crystal, space group, system, functional, remark, result
alpha-Al2O3, "R-3c, #167", "substitutional silver on the aluminum site (AgAl), total magnetic moment 1 μB for q = +1 and 2 μB for q = 0", DFT-HSE06, "such barriers missed their lab check, and real ones can be far lower", Marcus activation energy for hole capture by the defect in charge state 0 0.02 eV
As2Se3 glass, -, "reaction As-Se + H2 → As-H + H-Se of one molecule with one As-Se bond, at one As–Se–As linkage of 87°, 2.52 Å breaking bond selected for a low-energy final state, target As bonded to 3 Se, leaving Se to 2 As", PBE0-D3(BJ) on r2SCAN+rVV10 geometries, the same calculation in r2SCAN+rVV10 missed its lab check on reaction energies; a learned potential made the glass, reaction energy relative to the gas-phase molecule and the pristine glass (negative = exothermic) -0.10 eV
amorphous InGaO_x (In/Ga = 1/1), -, "In atom (bonded to 4 O; to 5 O without the defect; 2.69 Å from the defect) at an O vacancy holding two H (charge +2; as one H on metal and a hydroxyl; the missing O was bonded to 3 In and 1 Ga; nearest metals In at 2.0 Å, In at 2.2 Å, Ga at 2.4 Å, In at 2.8 Å and In at 3.8 Å)", DFT-r2SCAN, "not checked against measurements; a learned potential made the glass; without the cell's charged background, about 0.2 eV higher per unit of positive charge; with the core hole its sign may differ", initial-state In 1s core-level shift (CLS) from the mean In binding energy in the defect-free film 0.51 eV; initial-state chemical shift of the In 1s XPS binding energy from the same atom's defect-free value 0.33 eV
amorphous In-Zn oxide (In:Zn = 1:2), -, "Zn atom (bonded to 4 O; 3.15 Å from the defect) at an O vacancy with one H 2.5 Å away (charge -1; as H on metal; the missing O was bonded to 1 In and 3 Zn; the metals nearest to the vacant site are In at 1.6 Å, Zn at 1.8 Å, Zn at 1.8 Å, Zn at 2.1 Å and In at 3.4 Å)", HSE06 on r2SCAN geometries, "such values missed their lab check; a learned potential made the glass; it may ionize in a larger cell; metals trap two of the electrons, and in HSE06 such forms are almost never as stable as charge +1", ⁶⁷Zn NQCC (C_Q) 16.3 MHz
amorphous phase of In-Ga-Zn-O with 1:3:2 cation stoichiometry, -, "In atom (bonded to 5 O; 2.68 Å from the defect) at an O vacancy (charge +2; the missing O was bonded to 1 In, 1 Ga and 2 Zn; nearest metals Ga at 2.0 Å, Zn at 2.1 Å, Zn at 2.5 Å, In at 2.7 Å and Ga at 3.5 Å)", DFT-r2SCAN, "not checked against measurements; a learned potential made the glass; includes a lasting rearrangement of the glass; without the cell's charged background, about 0.2 eV higher per unit of positive charge; with the core hole its sign may differ", initial-state In 1s core-level shift (CLS) from the mean In binding energy in the defect-free film 0.27 eV; initial-state chemical shift of the In 1s XPS binding energy from the same atom's defect-free value 0.69 eV
Si-N bond scission by aqueous HF in SiF3-NHSiH3 (a model cluster for Si3N4), -, "with 1 more explicit water and 1 M etchant, adduct-forming associative path", LC-ωPBE-D3(BJ)/SMD//B3LYP-D4, "this method missed its lab check; rough, as its top isn't a saddle; ωB97M-V's Si-N barriers are far below those from measured etch rates", maximum Gibbs energy rise from the reactants or any minimum to a later transition state at 25 °C 56.0 kJ mol⁻¹; per-bond log10 TST rate (rate in s⁻¹) for 1 M etchant at T = 25 °C 3.0
Al2O3/In0.5Ga0.5As(001) stack (cation-terminated substrate), -, Ga atom (bonded to 1 O at 1.83 Å and 2 As at 2.40 to 2.49 Å; 0.0 Å from the defect's centre; 0.8 Å into the In0.5Ga0.5As from the interface) at a Ga dangling bond (backed by two As and one O) (charge +1; 0.8 Å into the In0.5Ga0.5As from the interface) in a stack, r2SCAN ΔSCF on HSE06 geometries, atoms' shifts narrowly missed their lab check; one small model of the interface; the alloy is an ordered stand-in, "E_B(Ga 2p, with defect) − E_B(Ga 2p, same atom without defect) 1.03 eV"
amorphous In-Ga-Zn oxide (In:Ga:Zn = 2:1:2), -, "O atom (bonded to 2 In, 1 Ga and 1 Zn; 3.51 Å from the defect) at interstitial H (charge -1; as a hydroxyl; nearest metals Zn at 2.5 Å, In at 2.8 Å, In at 3.0 Å, In at 3.1 Å and Zn at 3.2 Å)", LAK on r2SCAN geometries, "such values missed their lab check; a learned potential made the glass; metals trap two of the electrons, and in HSE06 such forms are almost never as stable as charge +1", C_Q(¹⁷O) -1.72 MHz
Sc2O3 glass, -, "one Ar atom, at one cell's bottleneck, in a ring of 4 Sc and 4 O atoms, centred 1.15 Å from the nearest atom of the undisturbed glass, closest contact Ar to O 2.44 Å", rev-vdW-DF2 on r2SCAN+rVV10 geometries, not checked against measurements; a learned potential made the glass; bonds of the glass change; a lower path may be missing, "permeation energy barrier ΔE_perm (top of the easiest pathway through the glass, with the free gas as zero) 4.37 eV; diffusion energy barrier ΔE_diff (top of the easiest pathway through the glass, with the lowest-energy site as zero) 3.14 eV"
the aqueous half-reaction [WO2Cl(OH)2(H2O)]⁻ + H⁺ + e⁻ ⇌ [WOCl(OH)3(H2O)]⁻, -, -, r2SCAN-D4/SMD//B3LYP-D4 with 12 explicit outer waters, the method's mean absolute error on like measurements is 0.30 V, standard electrode potential vs SHE -0.76 V
amorphous phase of In-Ga-Zn-O with 1:1:2 cation stoichiometry, -, "O atom (bonded to 2 Ga and 1 Zn; 3.45 Å from the defect) at interstitial H (charge -1; as a hydroxyl; nearest metals Ga at 2.3 Å, Zn at 2.4 Å, In at 3.0 Å, Ga at 3.1 Å and In at 3.1 Å)", LAK on r2SCAN geometries, "such values missed their lab check; a learned potential made the glass; it may ionize in a larger cell; metals trap two of the electrons, and in HSE06 such forms are almost never as stable as charge +1", C_Q(¹⁷O) 5.01 MHz
wet-etch step in which H3PO4 in water breaks the Si-O bond of SiF3-OGe(OH)3 (cluster model of the oxide formed on SiGe), -, "with 3 extra explicit water molecules and 1 M etchant, via an associative route", ωB97M-V/SMD//B3LYP-D4, this method missed its lab check, "gas-phase electronic energy term in the Gibbs free energy barrier ΔG‡ at 25 °C 21.4 kJ mol⁻¹; continuum solvation term of the activation Gibbs energy ΔG‡ at 25 °C 11.6 kJ mol⁻¹; ZPE correction to the activation free energy at 25 °C 3.6 kJ mol⁻¹; finite-temperature enthalpy correction to the Gibbs free energy barrier (without ZPVE) at 25 °C -3.8 kJ mol⁻¹; ΔG‡ − ΔH‡ at 25 °C (entropic term, −TΔS‡) 6.8 kJ mol⁻¹"
Q³ α-cristobalite SiO2(101) surface (4.9 SiOH nm⁻²), -, "band of the Si-O stretch of OH bonded to Si (mixed with the motion of the slab's own bonds; 3 modes per cell) at the reacting site after the step O-H* + HfI4 → O-HfI3* + HI, 1.6 nm² surface cell", HSE06-D3(BJ), not checked against measurements; the product may have lower forms, IR intensity per cell from the dynamic dipole normal to the surface 45 km/mol
the aqueous cleavage of the Ge-O bond of Ge(SiH3)3-OH (a cluster model of SiGe) by acid hydrolysis with H3O⁺, -, "3 further explicit waters, etchant at 1 mol/L, associative path", LC-ωPBE-D3(BJ)/SMD//B3LYP-D4, this method missed its lab check, "Gibbs free energy of association of the separated reactants into the reactant complex at 25 °C 22.1 kJ mol⁻¹; G_rel of the Ge–O bond-forming, H-transfer transition state TS1 (25 °C, zero at separated reactants) 36.1 kJ mol⁻¹; G_rel of transition state 2 (H transfer and Ge–O bond rupture, 25 °C, zero at the isolated reactants) 31.7 kJ mol⁻¹; relative Gibbs energy of the post-reaction complex (25 °C, separated reactants as zero) 20.2 kJ mol⁻¹"
decomposition of surface-bound CH3C(CH3)NCCH3 to surface-bound CH3C(CH3)N and CH3C on aluminum-terminated NiAl(100), -, -, harmonic transition-state theory on RPBE//rev-vdW-DF2, a structure isn't fully relaxed, "log10 of the forward rate constant in s⁻¹ at 200 °C 8.2; log10 of the forward rate constant in s⁻¹ at 300 °C 9.3; log10 of the forward rate constant in s⁻¹ at 400 °C 10.1; log10 of the reverse rate coefficient in s⁻¹ per surface site at 300 °C, for unit coverages of the reacting species -5.8"
amorphous In-Ga oxide (In:Ga = 1:5), -, "O atom (bonded to 3 Ga; 2.84 Å from the defect) (the lower in shift of 2 such) at an O vacancy with two H 3.9 and 4.1 Å away (charge 0; as two H on metals; the missing O was bonded to 3 Ga; the metals nearest to the vacant site are Ga at 2.1 Å, Ga at 2.1 Å, Ga at 2.8 Å, Ga at 2.9 Å and Ga at 2.9 Å)", DFT-r2SCAN, not checked against measurements; a learned potential made the glass; includes a lasting rearrangement of the glass; with the core hole its sign may differ, initial-state O 1s core-level shift (CLS) from the mean O binding energy in the defect-free film -0.05 eV; initial-state chemical shift of the O 1s XPS binding energy from the same atom's defect-free value -0.60 eV
NH2 on β-Si3N4(0001) terminated by 6.0 Si-H plus 6.0 NH per nm², -, "molecular adsorption, coverage 0.67 nm⁻²", r2SCAN+rVV10, "not checked against measurements; at best metastable, as a reacted form is lower in r2SCAN+rVV10", E_ad (negative values indicate attraction to the surface) -0.31 eV
bare ruthenium (0001) substrate, -, "band of the wag of H bonded to Ru and Si (the lower in wavenumber of 2 such; one mode per cell) at the reacting site before the step SiH3* → SiH2* + H* (earlier: SiH4 dissociates at its bond to H), 1.0 nm² surface cell", r2SCAN+rVV10, "such values missed their lab check in r2SCAN+rVV10; other bonds also changed, which the equation doesn't show", harmonic frequency 352 cm^-1
amorphous InZnO_x (In/Zn = 1/5), -, "Zn atom (bonded to 4 O at 1.93 to 2.00 Å), quenched structure 5, no defects", HSE06 on r2SCAN geometries, such values missed their lab check; a learned potential made the glass, ⁶⁷Zn NQCC (C_Q) -17.0 MHz
amorphous GaZnO_x (Ga/Zn = 5/1), -, "O atom (bonded to 3 Ga at 1.86 to 1.91 Å), quenched structure 4, no defects", HSE06 on r2SCAN geometries, such values missed their lab check; a learned potential made the glass, C_Q(¹⁷O) 5.59 MHz
"hydroxylated monoclinic HfO2(001), with 7.6 bridging OH per nm²", -, "Cl atom (in Cl4Ta; bonded to Ta; one of 2 alike) of the adsorbed product of the step O-H* + TaCl5 → O-TaCl4* + HCl, coverage 0.95 per nm²", PBEsol ΔSCF on r2SCAN+rVV10 geometries, not checked against measurements; the product may have lower forms, E_B(Cl 2p3/2) minus mean E_B of the 5 Cl bonded to Ta in gaseous TaCl5 -2.16 eV
layered hexagonal (held flat) ZnO with Li on 4.17% of the cation sites and B on 4.17% of the cation sites, -, "stress-free, one quasi-random Zn44Li2B2O48 cell", DFT-r2SCAN, not checked against measurements, unit-cell parameter a 3.356 Å; c-axis length 4.578 Å
"monoclinic HfO2 (P21/c) alloyed with Sc and V at 9.38% and 9.38% of the metal sites, respectively", -, "zero pressure, one Hf26Sc3V3O64 SQS", DFT (LDA), -, "mean strain-clamped static permittivity, electronic plus ionic 22.0; lowest principal low-frequency permittivity at constant strain, electronic plus ionic 17.1; ε_2^S (static, ε_1^S ≤ ε_2^S ≤ ε_3^S, principal values) 23.6; largest principal static ε_r at constant strain 25.1"
In–O bond cleavage by H3PO4 in the indium silicate cluster model In(OH)2(H2O)-OSi(OH)3 in aqueous solution, -, "3 additional explicit H₂O, etchant at 1 mol L⁻¹, path starting with binding of the new group at the metal center", r2SCAN-D4/SMD//B3LYP-D4, "this method missed its lab check; the metal has fewer neighbors than in many solids, so may react far more easily than its film; the metal may hold too few waters; ωB97M-V's barriers on metals are below measured ones; forms with a further bridge, which can be much lower, were left out", maximum Gibbs energy rise from the reactants or any minimum to a later transition state at 25 °C 47.6 kJ mol⁻¹; per-bond log10 TST rate (rate in s⁻¹) for 1 M etchant at T = 25 °C 4.5
protolytic cleavage of a ligand from RuF5 by (CH3)2NNH2 yielding Ru(CH3N(CH3)NH)F4 and HF in the gas phase, -, -, ωB97X-D3(BJ), spin-contaminated; a ground state's spin is unsure, "Ru-N distance (new bond, first product) 1.84 Å; Mayer bond order (MBO) of the newly formed Ru–N bond in the first product 1.12; q_Ru (Hirshfeld, product 1) 0.76 e"
amorphous GaZnO_x (Ga/Zn = 1/5), -, "O atom (bonded to 1 Ga and 2 Zn; 3.17 Å from the defect) at an O vacancy holding one H (charge -1; as H on metal; the missing O was bonded to 4 Zn; nearest metals Zn at 1.6 Å, Zn at 1.8 Å, Zn at 1.8 Å, Zn at 2.5 Å and Zn at 3.4 Å)", LAK on r2SCAN geometries, "such values missed their lab check; a learned potential made the glass; metals trap two of the electrons, and in HSE06 such forms are almost never as stable as charge +1", C_Q(¹⁷O) 5.26 MHz
clean AlN(10-10) slab, -, "surface N atom (bonded to 3 Al, and to C of the adsorbate; 0.1 Å above the adsorbate-free surface's top heavy atom) beside intact adsorbed Mo(CO)6, at a coverage of 1.08/nm²", PBEsol ΔSCF on r2SCAN+rVV10 geometries, "its lab check passed, but had no case like this; a bond of the surface opens", "N 1s core-level binding energy (CLBE, from the surface's pre-adsorption vacuum level, aligned to one measured peak) 402.71 eV; N 1s core-level shift with respect to the substrate line 1.35 eV"
Al7BN8, "Cm, #8", "carbon interstitial (C_i), ordered alloy", DD-RSH-CAM, -, nearest-neighbor C-N distance (charge state +1) 1.24 Å
adsorbate-free Pt(111) surface, -, "ordered monolayer of the sulfonic acid C12H26O3S (R-SO3H → RSO3* + ½ H2, R = dodecyl), 1-molecule cell, 5 molecules/nm²", rev-vdW-DF2, not checked against measurements, WF of the uncoated surface 5.98 eV
"initially clean anatase TiO2(001) after substitution of 7.0 O atoms per nm², each by 2 F", -, "reaction O(surface) + F2(g) → 2 F(surface) + 1/2 O2(g), 1.28 nm² supercell", r2SCAN+rVV10, not checked against measurements; the starting surface has a lower form, average ΔE of reaction over the coverage range from zero to the present coverage -5.08 eV
In2O3 in the amorphous phase, -, "O atom (bonded to 3 In; 3.97 Å from the defect) at interstitial H (charge +1; as a hydroxyl; nearest metals In at 2.6 Å, In at 2.6 Å, In at 2.6 Å, In at 2.7 Å and In at 2.8 Å)", LAK on r2SCAN geometries, "such values missed their lab check; a learned potential made the glass; the sign means little, as η is near 1", C_Q(¹⁷O) 3.17 MHz
pre-reactive complex for gas-phase ligand exchange between ReCl5 and SiH(CH3)3 to form ReHCl4 and SiCl(CH3)3, -, S = 1, ωB97X-D3(BJ) (ωB97X-V for some structures), -, "S − ΣS(free reactants) at 298 K, 1 bar -146.2 J/(mol K)"